Calculated properties

Q: What does GGA-PBEsol give for a neutral missing Al atom (v_Al) (site 3 of 3) in Sc3InAl3N7 (Cm) (calculated in a cell of 42 atoms)?
A: The total spin magnetic moment of the cell is 1.016 μ_B and the highest spin magnetic moment among all atomic sites is 0.172 μ_B.

Task: estimate the r²SCAN result for a neutral Li interstitial in BaCuO6I (P312) (54-atom cell).
Answer: total spin magnetic moment of the cell 11 μ_B and highest spin magnetic moment among all atomic sites 0.994 μ_B

Task: estimate the rev-vdW-DF2 result for substitutional Te on the I site (Te_I) (site 2 of 3) in GeI2 (R-3m) (Te doping level: 4.17%) (remark: doubtful: the moment doesn't fit the electron count, so bands are partly filled on this k-mesh).
Answer: total spin magnetic moment of the cell 0.689 μ_B and highest spin magnetic moment among all atomic sites 0.125 μ_B

Q: What does r²SCAN give for substitutional Ba on the Rb site (Ba_Rb) in RbCaH2F (P4/mmm) (on 1 of 6 sublattice sites) (remark: doubtful)?
A: The total spin magnetic moment of the cell is 0.331 μ_B and the highest spin magnetic moment among all atomic sites is 0.012 μ_B.